O3W (Cmcm, #63), biaxially strained by +0.8% in the (010) plane by vdW-DF-cx (remark: doubtful) -> hole mass (harmonic mean over directions) 1.587 m_e
GeHfO4 (P-4m2, #115) by PBE (remark: doubtful) -> hole mass (harmonic mean over directions) 1.698 m_e
matlockite-type ClLaO, (100) biaxial strain, ε_∥ = +4.5%, ε_⊥ = 0 by LAK (remark: doubtful) -> hole mass (harmonic mean over directions) 1.425 m_e
GeHfO2S (P4/mmm, #123) by AM05 (remark: doubtful) -> hole mass (harmonic mean over directions) 1.827 m_e